Computed values

Hf4Pt4TlInSb2 (space group I-4) by LDA (remark: doubtful: it includes the strain energy of another functional's geometry) → formation energy -0.9 eV per atom
Zr3STe5 (space group P3m1) by rev-vdW-DF2 → formation energy -1.0 eV per atom
Rb2NaZnF6 (space group Fm-3m) by GGA-PBEsol → formation energy -2.4 eV per atom
Nb5Au (space group C2/m) by PET-MAD-S 1.6 (machine-learned potential) → formation energy -0.1 eV per atom
Ti4SnSb (space group P-6m2) by SevenNet-l3i5 (machine-learned potential) → formation energy -0.4 eV per atom
TiPt2S4Te2 (space group C2/m) by rev-vdW-DF2 → formation energy -0.6 eV per atom
Pt2PbGe2 (space group P63/mmc) by PET-MAD-S 1.6 (machine-learned potential) → formation energy -0.4 eV per atom
ZrPtSi3 (space group P2/m) by vdW-DF-cx (remark: doubtful: it includes the strain energy of another functional's geometry) → formation energy -0.6 eV per atom
Ba4Co2AuZn (space group P-6m2) by HSE (remark: doubtful: it includes the strain energy of another functional's geometry) → formation energy 0.0 eV per atom
HfCdMg2 (space group P4/mmm) by HSE → formation energy 0.0 eV per atom
InSiGe2C3N (space group Pm) by r²SCAN → formation energy 0.1 eV per atom
Ca3LaS4 (space group Cmmm) by vdW-DF2 (remark: doubtful: it includes the strain energy of another functional's geometry) → formation energy -2.5 eV per atom
Ba2N6BrCl (space group Pm) by GGA-PBEsol → formation energy -1.0 eV per atom
RhAuCd2In2 (space group P4/mmm) by HSE → formation energy -0.2 eV per atom
Sc3Pd2GaSn3 (space group P-6) by GGA-PBEsol → formation energy -0.8 eV per atom
VSi7C8 (space group P3m1) by PET-OMat-S (machine-learned potential) → formation energy -0.2 eV per atom
BAl3P3As (space group P3m1) by GGA-PBEsol → formation energy -0.3 eV per atom
CoIn2Ni2 (space group I4mm) by r²SCAN (remark: doubtful: it includes the strain energy of another functional's geometry) → formation energy 0.0 eV per atom
Ba2FePbS6 (space group P4/mmm) by MACE-MPA-0 (machine-learned potential) → formation energy -0.8 eV per atom
Ta2NbSiC4 (space group P3m1) by rSCAN (remark: doubtful: it includes the strain energy of another functional's geometry) → formation energy -0.1 eV per atom
ZrPd2Ga (space group Fm-3m) by GGA-PBEsol → formation energy -0.8 eV per atom
Zn6S3Se2Te (space group R3m) by HSE → formation energy -0.8 eV per atom
SiTe2 (space group I4/mcm) by LDA → formation energy 0.3 eV per atom
AuAlSe2 (space group I-42d) by PET-MAD-S 1.6 (machine-learned potential) → formation energy -0.6 eV per atom
BaPtGe3 (space group I4mm) by HSE (remark: doubtful: it includes the strain energy of another functional's geometry) → formation energy -0.7 eV per atom
Pt7Ni (space group Fm-3m), spins ferromagnetic by HSE (remark: doubtful: it includes the strain energy of another functional's geometry) → formation energy -0.1 eV per atom
Sn2Pb3Se2Te3 (space group Imm2) by r²SCAN → formation energy -0.5 eV per atom
Ta3Zr3VBi2 (space group P-62m) by HSE → formation energy -0.1 eV per atom
Mn2NiSn3 (space group Cmmm) by GGA-PBEsol → formation energy -0.1 eV per atom
KMg4Bi3 (space group R-3m) by MS2 → formation energy -0.3 eV per atom
WAlO4 (space group Cmmm) by r²SCAN → formation energy -2.7 eV per atom
AuTaF6 (space group P42/mcm) by HSE → formation energy -2.6 eV per atom